Calculated properties

the forward reaction of the aqueous equilibrium Si(CH$_3$)$_3$(OSi(OH)$_3$) + H$_2$O ⇌ Si(OH)(CH$_3$)$_3$ + Si(OH)$_4$ (in pure water, 1 M undissociated molecules, continuum solvation only) was studied in ωB97M-V/SMD//B3LYP-D4 (remark: checked against only a few measurements), where its Gibbs free energy of reaction at 25 °C equals 5.7 kJ/mol and its E$_{el}$(products) − E$_{el}$(reactants) equals 23.9 kJ/mol.

the aqueous reaction CH3C(O)OOH + Si(OH)3(GeH3) → CH3COOH + Si(OH)3(OGeH3) (undissociated molecules at 1 mol/L in pure water, no explicit solvent) was studied in ωB97M-V/SMD//B3LYP-D4 (remark: checked against only a few measurements), where its Gibbs free energy of reaction at 25 °C equals -473.2 kJ/mol and its E$_{el}$(products) − E$_{el}$(reactants) equals -481.9 kJ/mol.

the aqueous reaction H2O + SiH2(OH)(SiH3) → SiH2(OH)2 + SiH4 (undissociated molecules at 1 mol/L in pure water, no explicit solvent) was studied in PBE0-D3(BJ)/SMD//B3LYP-D4 (remark: checked against only a few measurements), where its Gibbs free energy of reaction at 25 °C equals -98.7 kJ/mol.

Within DLPNO-CCSD(T)/CBS//B3LYP-D4 plus ωB97M-V/SMD solvation, the reaction H$_2$O + SiH(GeH$_3$)(SiH$_3$)$_2$ → SiH(OH)(SiH$_3$)$_2$ + GeH$_4$ in aqueous solution (in pure water, 1 M undissociated molecules, continuum solvation only) (remark: checked against only a few measurements) is found to have a Gibbs free energy of reaction at 25 °C of -39.2 kJ/mol.

Within r2SCAN-D4/SMD//B3LYP-D4, the aqueous reaction Si(CH3)2(OCH3)(CH2OC(O)(C(CH3)(=CH2))) + H2O → Si(OH)(CH3)2(CH2OC(O)(C(CH3)(=CH2))) + CH3OH (undissociated molecules at 1 mol/L in pure water, no explicit solvent) (remark: checked against only a few measurements) is found to have a Gibbs free energy of reaction at 25 °C of -11.6 kJ/mol.

Within ωB97M-V/C-PCM//B3LYP-D4, the aqueous reaction HF + SiHF2(SiH3) → SiHF3 + SiH4 (undissociated molecules at 1 mol/L in pure water, no explicit solvent) (remark: checked against only a few measurements) is found to have a Gibbs free energy of reaction at 25 °C of -158.4 kJ/mol.

the reaction Si(OH)(CH$_3$)$_3$ + HF → CH$_4$ + SiF(OH)(CH$_3$)$_2$ in aqueous solution (in pure water, 1 M undissociated molecules, continuum solvation only) was studied in ωB97M-V/SMD//B3LYP-D4 (remark: checked against only a few measurements; the continuum hydrates HF too weakly), where its Gibbs free energy of reaction at 25 °C equals -148.8 kJ/mol and its E$_{el}$(products) − E$_{el}$(reactants) equals -147.9 kJ/mol.

H$_3$PO$_4$ + Si(OH)$_2$(CH$_2$Cl)(OSiH$_3$) = Si(OH)$_2$(CH$_2$Cl)(OP(O)(OH)$_2$) + SiH$_3$(OH) (aqueous, forward reaction) (in pure water, 1 M undissociated molecules, continuum solvation only) was studied in LC-ωPBE-D3(BJ)/SMD//B3LYP-D4 (remark: checked against only a few measurements), where its Gibbs free energy of reaction at 25 °C equals 10.7 kJ/mol.

the reaction H$_2$O$_2$ + GeH(OH)(GeH$_3$)$_2$ → H$_2$O + GeH(OH)(GeH$_3$)(OGeH$_3$) in aqueous solution (in pure water, 1 M undissociated molecules, continuum solvation only) was studied in PBE0-D3(BJ)/SMD//B3LYP-D4 (remark: checked against only a few measurements), where its Gibbs free energy of reaction at 25 °C equals -350.6 kJ/mol.

Within ωB97M-V/SMD//B3LYP-D4, the reaction H$_2$O$_2$ + Ge(SiH$_3$)$_3$(OSiH$_3$) → H$_2$O + Ge(SiH$_3$)$_2$(OSiH$_3$)$_2$ in aqueous solution (in pure water, 1 M undissociated molecules, continuum solvation only) (remark: checked against only a few measurements) is found to have a Gibbs free energy of reaction at 25 °C of -439.0 kJ/mol and an E$_{el}$(products) − E$_{el}$(reactants) of -455.2 kJ/mol.

Within ωB97M-V/SMD//B3LYP-D4, the aqueous reaction HCl + Sn(OH)3(NHSn(OH)3) → Sn(OH)3(NH2) + SnCl(OH)3 (undissociated molecules at 1 mol/L in pure water, no explicit solvent) (remark: checked against only a few measurements) is found to have a Gibbs free energy of reaction at 25 °C of -72.8 kJ/mol and an E$_{el}$(products) − E$_{el}$(reactants) of -65.6 kJ/mol.

Within ωB97M-V/SMD//B3LYP-D4, the reaction H$_2$O + GeHF(SiH$_3$)$_2$ → GeHF(OH)(SiH$_3$) + SiH$_4$ in aqueous solution (in pure water, 1 M undissociated molecules, continuum solvation only) (remark: checked against only a few measurements) is found to have a Gibbs free energy of reaction at 25 °C of -34.5 kJ/mol and an E$_{el}$(products) − E$_{el}$(reactants) of -16.6 kJ/mol.

Within DLPNO-CCSD(T)/CBS//B3LYP-D4 plus ωB97M-V/SMD solvation, the reaction H$_3$PO$_4$ + GeH$_2$(OH)(SiH$_3$) → H$_2$O + P(O)(OH)$_2$(OGeH$_2$SiH$_3$) in aqueous solution (in pure water, 1 M undissociated molecules, continuum solvation only) (remark: checked against only a few measurements) is found to have a Gibbs free energy of reaction at 25 °C of -14.5 kJ/mol.

Within LC-ωPBE-D3(BJ)/SMD//B3LYP-D4, the reaction HCl + Si(OH)(OSiH$_3$)$_3$ → SiH$_3$(OH) + SiCl(OH)(OSiH$_3$)$_2$ in aqueous solution (in pure water, 1 M undissociated molecules, continuum solvation only) (remark: checked against only a few measurements) is found to have a Gibbs free energy of reaction at 25 °C of 17.9 kJ/mol.

Within r2SCAN-D4/SMD//B3LYP-D4, the aqueous reaction H3PO4 + Al(OH)2(NHAl(OH)2(H2O))(H2O) → P(O)(OH)2(OAl(OH)2(H2O)) + Al(OH)2(NH2)(H2O) (undissociated molecules at 1 mol/L in pure water, no explicit solvent) (remark: checked against only a few measurements) is found to have a Gibbs free energy of reaction at 25 °C of -70.6 kJ/mol.

the reaction H$_2$O$_2$ + GeH(GeH$_3$)$_3$ → H$_2$O + GeH(GeH$_3$)$_2$(OGeH$_3$) in aqueous solution (in pure water, 1 M undissociated molecules, continuum solvation only) was studied in PBE0-D3(BJ)/SMD//B3LYP-D4 (remark: checked against only a few measurements), where its Gibbs free energy of reaction at 25 °C equals -319.1 kJ/mol.

the aqueous reaction H3PO4 + Zr(OH)3(NH2) → NH3 + Zr(OH)3(OP(O)(OH)2) (undissociated molecules at 1 mol/L in pure water, no explicit solvent) was studied in ωB97M-V/C-PCM//B3LYP-D4 (remark: checked against only a few measurements), where its Gibbs free energy of reaction at 25 °C equals -90.2 kJ/mol.

the reaction SiHF$_2$(GeH$_3$) + H$_2$O$_2$ → H$_2$O + SiF$_2$(OH)(GeH$_3$) in aqueous solution (in pure water, 1 M undissociated molecules, continuum solvation only) was studied in PBE0-D3(BJ)/SMD//B3LYP-D4 (remark: checked against only a few measurements), where its Gibbs free energy of reaction at 25 °C equals -445.5 kJ/mol.

Within ωB97M-V/SMD//B3LYP-D4, the reaction in water from reactants H$_3$PO$_4$ and Si(OH)$_2$(NHSiH$_3$)$_2$ to products SiH$_3$(NH$_2$) and Si(OH)$_2$(NHSiH$_3$)(OP(O)(OH)$_2$) (in pure water, 1 M undissociated molecules, continuum solvation only) (remark: checked against only a few measurements) is found to have a Gibbs free energy of reaction at 25 °C of -31.6 kJ/mol and an E$_{el}$(products) − E$_{el}$(reactants) of -40.6 kJ/mol.

Within DLPNO-CCSD(T)/CBS//B3LYP-D4 plus ωB97M-V/SMD solvation, the transformation of Sn(OH)$_3$(OSn(OH)$_3$) into SnF(OH)$_3$ and Sn(OH)$_4$ by reaction with HF under aqueous conditions (in pure water, 1 M undissociated molecules, continuum solvation only) (remark: checked against only a few measurements; the continuum hydrates HF too weakly) is found to have a Gibbs free energy of reaction at 25 °C of -28.8 kJ/mol.

Within ωB97M-V/SMD//B3LYP-D4, the reaction NH$_3$ + SiH$_2$(SiH$_3$)$_2$ → SiH$_2$(NH$_2$)(SiH$_3$) + SiH$_4$ in aqueous solution (in pure water, 1 M undissociated molecules, continuum solvation only) (remark: checked against only a few measurements) is found to have a Gibbs free energy of reaction at 25 °C of -33.5 kJ/mol and an E$_{el}$(products) − E$_{el}$(reactants) of -26.5 kJ/mol.

the reaction H$_3$PO$_4$ + As(OH)$_2$(OAs(OH)$_2$) → P(O)(OH)$_2$(OAs(OH)$_2$) + As(OH)$_3$ in water (in pure water, 1 M undissociated molecules, continuum solvation only) was studied in PBE0-D3(BJ)/SMD//B3LYP-D4 (remark: checked against only a few measurements), where its Gibbs free energy of reaction at 25 °C equals -14.0 kJ/mol.

the reaction in water from reactants H$_3$PO$_4$ and GeH(OH)(GeH$_3$)$_2$ to products H$_2$O and P(O)(OH)$_2$(OGeH(GeH$_3$)$_2$) (in pure water, 1 M undissociated molecules, continuum solvation only) was studied in r2SCAN-D4/SMD//B3LYP-D4 (remark: checked against only a few measurements), where its Gibbs free energy of reaction at 25 °C equals -8.7 kJ/mol.

Within ωB97M-V/C-PCM//B3LYP-D4, H$_3$PO$_4$ + SiF$_2$(OH)(OSiF$_3$) = SiF$_3$(OP(O)(OH)$_2$) + SiF$_2$(OH)$_2$ (aqueous, forward reaction) (in pure water, 1 M undissociated molecules, continuum solvation only) (remark: checked against only a few measurements) is found to have a Gibbs free energy of reaction at 25 °C of 14.8 kJ/mol.

Within r2SCAN-D4/SMD//B3LYP-D4, the reaction CH$_3$C(O)OOH + GeH$_4$ → CH$_3$COOH + GeH$_3$(OH) in aqueous solution (in pure water, 1 M undissociated molecules, continuum solvation only) (remark: checked against only a few measurements) is found to have a Gibbs free energy of reaction at 25 °C of -344.9 kJ/mol.

the reaction HF + Si(GeH$_3$)(OSiH$_3$)$_3$ → SiF(OSiH$_3$)$_3$ + GeH$_4$ in aqueous solution (in pure water, 1 M undissociated molecules, continuum solvation only) was studied in PBE0-D3(BJ)/SMD//B3LYP-D4 (remark: checked against only a few measurements; the continuum hydrates HF too weakly), where its Gibbs free energy of reaction at 25 °C equals -125.6 kJ/mol.

the reaction H$_2$O$_2$ + GeH$_3$(GeH$_3$) → H$_2$O + GeH$_3$(OGeH$_3$) in aqueous solution (in pure water, 1 M undissociated molecules, continuum solvation only) was studied in LC-ωPBE-D3(BJ)/SMD//B3LYP-D4 (remark: checked against only a few measurements), where its Gibbs free energy of reaction at 25 °C equals -344.6 kJ/mol.

Within LC-ωPBE-D3(BJ)/SMD//B3LYP-D4, the transformation of Ta(O)(OH)$_2$(NHTa(O)(OH)$_2$) into Ta(O)(OH)$_2$(NH$_2$) and Ta(O)(OH)$_2$(OOH) by reaction with H$_2$O$_2$ under aqueous conditions (in pure water, 1 M undissociated molecules, continuum solvation only) (remark: checked against only a few measurements) is found to have a Gibbs free energy of reaction at 25 °C of -25.2 kJ/mol.

Within ωB97M-V/C-PCM//B3LYP-D4, the aqueous reaction Br2 + GaCl2(NH2)(H2O) → NH2Br + GaBrCl2(H2O) (undissociated molecules at 1 mol/L in pure water, no explicit solvent) (remark: checked against only a few measurements) is found to have a Gibbs free energy of reaction at 25 °C of 38.0 kJ/mol.

the reaction HF + SiH(OSiH$_3$)$_3$ → SiF(OSiH$_3$)$_3$ + H$_2$ in aqueous solution (in pure water, 1 M undissociated molecules, continuum solvation only) was studied in LC-ωPBE-D3(BJ)/SMD//B3LYP-D4 (remark: checked against only a few measurements; the continuum hydrates HF too weakly), where its Gibbs free energy of reaction at 25 °C equals -111.9 kJ/mol.

Within r2SCAN-D4/SMD//B3LYP-D4, the aqueous reaction Si(OCH3)3(CH2OC(O)(CH2CH2CH3)) + H2O → Si(OH)(OCH3)2(CH2OC(O)(CH2CH2CH3)) + CH3OH (in pure water, 1 M undissociated molecules, continuum solvation only) (remark: checked against only a few measurements) is found to have a Gibbs free energy of reaction at 25 °C of -15.6 kJ/mol.

Within DLPNO-CCSD(T)/CBS//B3LYP-D4 plus ωB97M-V/SMD solvation, the transformation of Si(OH)$_3$(OB(OH)$_2$) into B(OH)$_3$ and SiF(OH)$_3$ by reaction with HF under aqueous conditions (in pure water, 1 M undissociated molecules, continuum solvation only) (remark: ωB97M-V favors borates' fluorination far too much, to judge by measurements; the continuum hydrates HF too weakly) is found to have a Gibbs free energy of reaction at 25 °C of -44.7 kJ/mol.